According to HSE06//r2SCAN+rVV10, the removal of one surface atom as SiF4(g) on initially clean Si(100)-p(2×2) with buckled dimers after adsorption of 5.1 HF molecules per nm² (1.18 nm² cell) (remark: not checked against measurements; a rebuilt layer, which a real surface needn't reach; an upper bound) has a removal energy (at the easiest site found, with any ligands taken from the surface) of 2.03 eV.